DFT-HSE06 gives a neutral Si vacancy defect (v_Si) (site 2 of 6) in ordered Sn0.25Si0.75 [P1, triclinic] (32-atom cell) a computed HOMO-LUMO gap of 0.000 eV.
DFT-PBEsol gives Bi3AsSe3 [P2_1/m, monoclinic] a computed HOMO-LUMO gap of 0.176 eV.